Simulation summary

- AlN (Fm-3m), (001) surface, 10.1 Å film: DFT-PBE E_vac − E_VBM 4.81 eV; vs experimental value: AlN (P63mc): ionisation energy = 9.5 eV (air-exposed epitaxial film, unchanged after sputter and anneal, synchrotron ARUPS)
- ordered GaTe₀.₂₅Se₀.₇₅ (Cm, #8), freestanding sheet, number of layers: 2: DFT-r2SCAN E_vac − E_VBM 5.40 eV
- wurtzite GaSb (P63mc), (10-10) surface, 15.2 Å film: DFT-PBEsol E_vac − E_VBM 4.45 eV; vs experimental value: GaSb (F-43m): ionisation energy = 4.91 eV
- HfSiC₂(112̄0) slab (P3m1, #156), 6.7 Å thick: DFT-r2SCAN E_vac − E_VBM 3.83 eV
- ordered GaSe₀.₅S₀.₅ (P6₃mc, #186), freestanding sheet, number of layers: 3: r²SCAN+D3(BJ) (remark: doubtful) E_vac − E_VBM 5.45 eV
- MgCdZn2S4 (P3m1), (11-20) surface, 3.9 Å film: DFT-PBEsol E_vac − E_VBM 6.38 eV
- hexagonal GaS, freestanding sheet, number of layers: 4: optB88-vdW E_vac − E_VBM 5.84 eV; vs experimental value: GaS (P63/mmc): ionisation energy = 6.5 eV
- wurtzite AlP(112̄0) slab (P6₃mc, #186), 7.7 Å thick: DFT-PBEsol E_vac − E_VBM 5.87 eV
- InAlAsSb(110) slab (P222₁, #17), 13.1 Å thick: DFT (LDA) E_vac − E_VBM 5.09 eV
- SnGe₄Si(112̄0) slab (P3m1, #156), H-terminated 4.1 Å slab: DFT-PBE E_vac − E_VBM 4.97 eV
- InGaBi2 (P3m1), (11-20) surface, 9.2 Å film: DFT-PBEsol E_vac − E_VBM 4.37 eV
- ZrTiSeS₅ (Pm, #6), freestanding sheet, number of layers: 2: DFT-r2SCAN (remark: doubtful) E_vac − E_VBM 6.03 eV
- ordered CdS₀.₈Se₀.₂(100) slab (Imm2, #44), 4.2 Å thick: DFT-r2SCAN E_vac − E_VBM 6.17 eV
- diamond-cubic Ge(001) slab, H-terminated 10.0 Å slab: RPBE E_vac − E_VBM 4.76 eV
- ordered InP₀.₅As₀.₅(112̄0) slab (P3m1, #156), 8.4 Å thick: revTPSS E_vac − E_VBM 5.25 eV
- PbO (P4/nmm), sheet, 4 layers: HSE06@PBE E_vac − E_VBM 4.85 eV
- anti-Ruddlesden-Popper Ca₄P₂O(100) slab, 4.5 Å thick: DFT-HSE06 E_vac − E_VBM 3.35 eV
- orthorhombic tridymite (SiO₂) (C222₁, #20), (110) surface, 8.7 Å thick: HSE06@PBE E_vac − E_VBM 9.64 eV; vs experimental value: SiO2 (amorphous): ionisation energy = 9.4 eV
- K₄HgP₂(112̄0) slab (R3̄m, #166), 11.2 Å thick: HSE06@PBE E_vac − E_VBM 3.07 eV
- ZnGeN₂(010) slab (P2₁/c, #14), 12.7 Å thick: DFT (LDA) E_vac − E_VBM 6.18 eV
- ordered ZnS₀.₅Se₀.₅(112̄0) slab (P3m1, #156), 7.9 Å thick: DFT (LDA) E_vac − E_VBM 6.25 eV
- Li2SnN2 (P-3m1), (11-20) surface, 4.9 Å film: DFT-PBEsol E_vac − E_VBM 4.31 eV
- ordered In₀.₅Ga₀.₅S(100) slab (Pmn2₁, #31), 3.8 Å thick: HSE06@PBE E_vac − E_VBM 6.12 eV
- Si (C2/m), (001) surface, 11.0 Å film, hydrogen-capped: HSE06@PBE E_vac − E_VBM 5.38 eV